rev-vdW-DF2 run on atomic F adsorbed on Al/Cu-terminated η2-CuAl(001) (axes b < c < a) (remark: this method missed its lab check on binding energies) finished: Gibbs adsorption energy within the harmonic approximation at 200 °C and 10 Pa = -4.82 eV, Gibbs adsorption energy within the harmonic approximation at 300 °C and 10 Pa = -4.62 eV, Gibbs adsorption energy within the harmonic approximation at 400 °C and 10 Pa = -4.41 eV
r2SCAN+rVV10//rev-vdW-DF2 run on CH3Cl on Al-terminated NiAl(100) (remark: the same calculation in rev-vdW-DF2 missed its lab check on binding energies) finished: Gibbs adsorption energy within the harmonic approximation at 200 °C and 10 Pa = 0.53 eV, Gibbs adsorption energy within the harmonic approximation at 300 °C and 10 Pa = 0.74 eV, Gibbs adsorption energy within the harmonic approximation at 400 °C and 10 Pa = 0.95 eV